Calculated properties

At the r²SCAN+rVV10 level, the SnS-type GeSe monolayer (at -2% biaxial strain, relaxed from a polar start) (remark: not checked against measurements; the polarization's branch is taken from another method) shows an in-plane 2D polarization of 505 pC/m and an effective charge of a metal atom over its polar displacement of 5.1 e.